DFT results

| Compound | Symmetry | Case | Method | Result |
|---|---|---|---|---|
| Co1 Ni1 Pt2 | Cmmm | +2% (010) biaxial strain, out-of-plane dimension fixed | DFT-LDA | net spin moment 0.82 μB per atom |
| ordered SrCuSi0.5Ge0.5 | Pmm2 | - | DFT (PBEsol) | unit cell dimension a 4.110 Å; cell length b 4.607 Å; cell parameter along the c axis 7.120 Å; density 4.964 g/cm³; mean nearest-neighbor separation 2.663 Å; shortest Sr nearest-neighbour distance 3.267 Å |